DFT results

Compound	Space group	Theory	Result
Cu₂InAlSe₄	I4̄	derived from AMSET without the carriers' screening of phonons (r2SCAN's bands fitted to HSE06's, with spin-orbit coupling), and from the phonons' Boltzmann equation (r2SCAN+rVV10)	peak figure of merit with electrons at 600 K for the lattice scaled from 300 K 0.153
Ca2NiWO6	P21/c	r2SCAN+U	density 6.05 g/cm³; energy above competing phases -3 meV/atom
Cd₃BeSe₄	I4̄2m	TASK	calculated excess of the least direct gap over the band gap in TASK 0.00 eV
YPd₁₂Bi₃	P4/mmm	Meep, on r2SCAN	wire-grid extinction ratio at 365 nm 25.7 dB; wire-grid transmittance at 365 nm 67 %
Mg₂Ti₃O₈	P6₃mc	r2SCAN+rVV10	bulk modulus 156 GPa
CaScPd₂	P4/mmm	r²SCAN	volume 19.7 Å³/atom
Mg₂Al₂Se₅	P3̄m1	r2SCAN+rVV10	density 3.97 g/cm³; energy above competing phases 18 meV/atom; cohesive energy 3.94 eV/atom
half-Heusler GdPdBi	-	r²SCAN	density 10.31 g/cm³; energy above competing phases -138 meV/atom; cohesive energy 4.49 eV/atom
Mg₂SnSiAs₄	I4̄	r²SCAN	density 4.03 g/cm³; energy above competing phases 3 meV/atom; cohesive energy 3.27 eV/atom
Li₃N	P6₃/mmc	AMSET without the carriers' screening of phonons (r2SCAN's bands fitted to HSE06's, with spin-orbit coupling)	mobility of electrons at 600 K by AMSET 41 cm²/(V s); peak power factor with electrons at 600 K by AMSET 5.4 μW/(cm K²); Seebeck coefficient with 10¹⁹ electrons per cm³ at 600 K by AMSET -268 μV/K; peak figure of merit with electrons at 600 K for an assumed lattice 0.26; mobility of electrons at 600 K by AMSET along the second-best axis 35 cm²/(V s); rate at which polar phonons scatter electrons in the pure crystal at 600 K 120.4 per ps
LaGaTe2	P21/m	DD-RSH-CAM with spin-orbit coupling	calculated excess of the least direct gap over the band gap by DD-RSH-CAM 0.07 eV
chalcopyrite-type CuPN₂	-	DD-r2SCANH with spin-orbit coupling	calculated band gap 3.54 eV